Crystal  Theory  Remark  Log10 of the desorption rate constant in s⁻¹ (200 °C)  Log10 of the desorption rate constant in s⁻¹ (300 °C)  Log10 of the desorption rate constant in s⁻¹ (400 °C)
NbCp(CO)4 adsorbed on Si-terminated NbSi2(10-12)  detailed balance with unit sticking on optB88-vdW//rev-vdW-DF2  the same calculation in rev-vdW-DF2 missed its lab check on binding energies; some starts fell apart, so it may be short-lived  4.0  6.7  8.6